At the r2SCAN meta-GGA level, Pt2AgAu3 in #38 shows a volume of 16.7 Å³/atom. According to r2SCAN meta-GGA, CaMg2Cl6 in #162 has a volume of 23.6 Å³/atom. According to r2SCAN+rVV10, Fr6ScSb3 in #11 has a volume of 48.0 Å³/atom. At the r2SCANh level, Au2Ti5Sn17O48 in #5 shows a volume of 11.7 Å³/atom. At the r2SCAN meta-GGA level, RhSn11Ge4O31F in #42 shows a volume of 11.3 Å³/atom. According to r2SCAN meta-GGA, TiW3 in #225 has a volume of 15.8 Å³/atom. At the r2SCAN+rVV10 level, cubic SrTaO3 shows a volume of 13.0 Å³/atom. At the r2SCAN meta-GGA level, KNaTiGeO5 in #1 shows a volume of 17.9 Å³/atom.